orthorhombic Ca4Ni3O10 (Pbca) by r2SCAN => heat of formation -2.01 eV atom⁻¹
hexagonal AsBaCu (P63/mmc) by r2SCAN+rVV10 => incompressibility 60 GPa
tetragonal AlFeGaSe4 (I-4), gap: HSE06, wavelength: 589, thickness: 500 by r2SCAN with independent particles and HSE06's gap, at 589 nm => real part of the refractive index at 589 nm (provided the direct gap exceeds the photon energy) 2.40, birefringence at 589 nm (if below the direct band gap) 0.018
orthorhombic H2LaNa3O2 (Pmma) by r2SCAN => heat of formation -1.55 eV atom⁻¹
tetragonal S2Si (I-42d) by r2SCAN => shear elastic modulus 22 GPa, elastic modulus 53 GPa
monoclinic B2IrRh (C2/m), (001) surface by r2SCAN => non-dissociative H2O adsorption energy with the r2SCAN functional -0.57 eV
MnFe3Ga (P21/m), (012) surface by r2SCAN => γ_surf 2.09 J/m2
tetragonal AlCuTe4Zn2 (I-42m) by r2SCAN+rVV10 => atomic volume 27.7 A^3/atom
monoclinic Al9Gd6NO23Si (C2) by r2SCAN (remark: the magnetic order is undecided) => net magnetic moment μ 0.17 Bohr magnetons per atom
triclinic As3InO6 (P-1) by HSE06 => computed band gap 4.36 eV
cubic AlN8Ti7 (Fm-3m) by r2SCAN => heat of formation -1.83 eV atom⁻¹
Sn3GeO8 (P2) by r2SCAN => theoretical density 6.89 g/cm3, ΔE vs. competing phases 43 meV per atom, cohesive energy E_c 4.80 eV atom⁻¹
tetragonal Ba2CeN2 (P4/nmm) by r2SCAN+rVV10 => computed band gap 0.11 eV
monoclinic As12S8Se (Cm) by r2SCAN+rVV10 => atomic volume 26.1 A^3/atom
Mn4GaAl5 (C2/m) by r2SCAN => atomic volume 15.1 A^3/atom
Mn9Pd10Ge8 (Cm) by r2SCAN => theoretical density 8.72 g/cm3, ΔE vs. competing phases 25 meV per atom, cohesive energy E_c 4.15 eV atom⁻¹, total DOS at the Fermi energy 0.23 per eV per atom
Y2CoSi (P63/mmc) by r2SCAN (remark: the magnetic order is undecided) => net magnetic moment μ 0.04 Bohr magnetons per atom
orthorhombic MnMoN2 (Pbcm) by r2SCAN => atomic volume 10.1 A^3/atom
rhombohedral BrInSe (R3m) by G₀W₀@r2SCAN (with r2SCAN's spin-orbit coupling added) => computed E_g^dir (G0W0+SOC) 2.84 eV, computed offset of the smallest direct gap above the band gap in G0W0 with SOC 0.19 eV
monoclinic LiP3 (P21/m) by r2SCAN+rVV10 => heat of formation -0.27 eV atom⁻¹
trigonal Bi18CIn4NiZr30 (P31m) by r2SCAN => theoretical density 9.54 g/cm3, ΔE vs. competing phases 15 meV per atom, cohesive energy E_c 4.82 eV atom⁻¹, total DOS at the Fermi energy 0.37 per eV per atom
monoclinic Al10Si2Sr3 (C2/m), (22-1) surface by r2SCAN => γ_surf 0.71 J/m2
MgTi7V7O24(SO4) (P1) by r2SCAN+U => computed smallest valence-to-conduction band separation at the same k-point 0.74 eV
cubic Al2B3La3O12 (Ia-3d), (100) surface by r2SCAN (remark: perhaps lowered by a distortion) => γ_surf 1.08 J/m2
hexagonal Cr3Nb4Si2V3 (P-6m2) by r2SCAN => shear elastic modulus 102 GPa, elastic modulus 264 GPa
orthorhombic HfNi2Ta3 (Fmm2) by r2SCAN => theoretical density 14.59 g/cm3, ΔE vs. competing phases 45 meV per atom, cohesive energy E_c 6.84 eV atom⁻¹, total DOS at the Fermi energy 0.99 per eV per atom
hexagonal B2Mo (P63/mmc), (11-21) surface by r2SCAN => work function 3.92 eV
tetragonal CaF2 (P42/mnm) by r2SCAN => theoretical density 2.73 g/cm3, ΔE vs. competing phases 83 meV per atom, cohesive energy E_c 5.44 eV atom⁻¹ [experiment: CaF2 (Fm-3m): cohesive energy 5.36 eV per atom (heats of formation); CaF2 (fluorite, Fm-3m): density 3.181 g/cm³ (293 K, X-ray density)]
rhombohedral C16Ca6O48OsSrZn8 (R-3) by HSE06 => computed band gap 2.99 eV
trigonal Bi2Ca5I6Mg2Te (P3m1), (11-20) surface by r2SCAN => γ_surf 0.38 J/m2
C14 HfAl2 (P63/mmc), (11-20) surface by r2SCAN => γ_surf 1.72 J/m2
triclinic Hf3Li4Mg24O40Zn8 (P1) by r2SCAN => incompressibility 161 GPa